Calculated properties

Task: estimate the r²SCAN+rVV10 result for the reaction MoCl5 → MoCl4* + Cl* at a full inhibitor layer of diethyl sulfide (bound by Et2S → C2H5S* + C2H5*; 2.6 per nm²), less one molecule per cell, on clean Mo(110) (A = 1.54 nm² per cell) (remark: an unconfirmed saddle; the inhibitors move aside, over an unknown barrier; the reference layer relaxed to a lower form).
Answer: shorter reacting Mo–Cl bond distance at the saddle point 2.46 Å, longer of the two reacting Mo-Cl distances at the TS 3.13 Å and distance between the two reacting molybdenum atoms at the transition state 2.66 Å